Computed values

[r2SCAN ΔSCF on r2SCAN+rVV10 geometries] adsorbate-free Ir (111) facet, Br atom (bonded to Si) of intact adsorbed SiBr4, coverage 0.98 per nm² (remark: not checked against measurements; at best metastable, as a reacted form is lower): Br 3d5/2 BE shift, initial-state part (adsorbate-free surface WF added, reference: Br bonded to Si in gas-phase SiBr4) = -0.03 eV